SrPdAl3 (I4mm) | r2SCAN | formation energy -0.56 eV per atom
In₂Ga₂STe₃ (P3m1, trigonal) | HSE06+D3(BJ) | formation energy -0.44 eV per atom
InGaAlP₃ (P3m1, trigonal) | r2SCAN | formation energy -0.51 eV per atom
MgLaNi₂P₂ (P3̄m1, trigonal) | PBEsol | formation energy -0.94 eV per atom
LaLuNb2O8 (I-4) | r²SCAN+rVV10 | formation energy -3.45 eV per atom
PtCd₃ (C2/m, monoclinic) | N12 | formation energy -0.17 eV per atom
La₃RhAl₃Sn₂ (P6̄2m, hexagonal) | PET-OMat-S (machine-learned potential) | formation energy -0.72 eV per atom
Sc₄InSnC₂ (P6̄m2, hexagonal) | LDA (remark: doubtful: it includes the strain energy of another functional's geometry) | formation energy -0.67 eV per atom
GeSi7C8 (R3m) | LDA | formation energy -0.19 eV per atom
Lu₄PAsBiSb (P2/m, monoclinic) | r²SCAN+SOC (remark: doubtful: it includes the strain energy of another functional's geometry) | formation energy -1.37 eV per atom
ScYPt₂ (P4/mmm, tetragonal) | optB88-vdW (remark: doubtful: it includes the strain energy of another functional's geometry) | formation energy -1.29 eV per atom
LuAlTa₂O₈ (Imm2, orthorhombic) | MS1 | formation energy -3.07 eV per atom
MgScAlHfN4 (P2/m) | rVV10 (remark: doubtful: it includes the strain energy of another functional's geometry) | formation energy -1.48 eV per atom
TaNbSi3As (Cm) | AM05 (remark: doubtful: it includes the strain energy of another functional's geometry) | formation energy -0.22 eV per atom
L12 CrPd3 (Pm-3m) | rVV10 (remark: not the ground state) | formation energy -0.03 eV per atom
Ti₃Si (I4/mmm, tetragonal) | PBEsol | formation energy -0.48 eV per atom